Calculated properties

With GGA-PBEsol, we obtain for the IrNiSn4 (101) surface (space group P4/mmm) (film 10.9 angstroms in thickness) a work function of 4.31 eV.
Calculations on the ordered Si1.5Ge0.5C (010) surface (space group Cm) (film 6.2 angstroms in thickness) with GGA-PBEsol yield a work function of 4.69 eV.
Calculations on the (100) surface of Ag4ZnIn2 (space group C2/m) (11.9 Å film) with GGA-PBEsol yield a work function of 4.05 eV.
With DFT-LDA, we obtain for the Co3AuSn2 (10-10) surface (space group P-3m1) (film 7.5 angstroms in thickness) a work function of 4.60 eV.
With HSE, we obtain for a (110) film of NbMo (thickness ≈ 9 Å, Ti substituted for the outermost Nb) a work function of 4.37 eV.
With r2SCAN+rVV10, we obtain for a sheet of ordered Hf0.5Zr0.5STe a work function of 5.10 eV.
With r²SCAN, we obtain for the Mg4Bi2N (100) surface (space group I4/mmm) (film 6.5 angstroms in thickness) a work function of 4.20 eV.
Calculations on the L12 Ni3Fe (311) surface (film 4.2 angstroms in thickness) with r²SCAN yield a work function of 4.60 eV.
With GGA-PBEsol, we obtain for the Pd3Au3Cu2 (100) surface (space group Immm) (film 9.8 angstroms in thickness) a work function of 5.21 eV.
With GGA-PBEsol, we obtain for the La2CoSi (11-20) surface (space group R3m) (film 6.1 angstroms in thickness) a work function of 2.97 eV.
Calculations on the (001) surface of Ni2SnAs (space group Pmmn) (19.5 Å film) with mBEEF yield a work function of 4.63 eV.
Calculations on the Hf2Nb3C2N3 (100) surface (space group C2/m) (film 9.2 angstroms in thickness) with MVS yield a work function of 4.56 eV.
With HSE, we obtain for the Ti3C2O (010) surface (space group C2/m) (film 4.5 angstroms in thickness) a work function of 3.26 eV.
Calculations on the Ce2AuP2O (110) surface (space group C2/m) (film 3.9 angstroms in thickness) with optPBE-vdW yield a work function of 3.38 eV.
With vdW-DF3-opt1, we obtain for the MgScRhPd (110) surface (space group F-43m) (film 4.5 angstroms in thickness) a work function of 4.08 eV.
With HSE, we obtain for the GdAl2Si2 (11-20) surface (space group P-3m1) (film 6.3 angstroms in thickness) a work function of 3.98 eV.
When ZnSe (F-43m) is measured, the work function is 4.84 eV. Calculations on the zinc selenide (001) surface (space group Pmmn) (film 8.0 angstroms in thickness) with DFT-LDA yield a work function of 5.18 eV.
With HSE, we obtain for the (10-10) surface of Sr2NiCu (space group P63/mmc) (3.6 Å film) a work function of 3.20 eV.
With GGA-PBEsol, we obtain for a (110) film of Ru2AuAl3 (slab thickness of about 11 Å, surface indexed in the ordered cell) a work function of 4.83 eV.
Calculations on the ScAgZn2 (110) surface (space group F-43m) (film 9.0 angstroms in thickness) with GGA-PBEsol yield a work function of 4.15 eV.
Calculations on a (001) film of Sc6Ag5Sn (about 7 Å thick ({110} on the underlying cubic axes), with Cd for the outermost Ag) with GGA-PBEsol yield a work function of 4.04 eV.
Calculations on the CoAu2Zn5 (100) surface (space group I4/mmm) (film 9.8 angstroms in thickness) with HSE (remark: doubtful) yield a work function of 4.45 eV.
With HSE, we obtain for the MgGa2 (0001) surface (space group P63/mmc) (film 10.2 angstroms in thickness) a work function of 4.45 eV.
Calculations on the (110) surface of NbCr (space group Pm-3m) (4.3 Å film) with DFT-LDA yield a work function of 4.28 eV.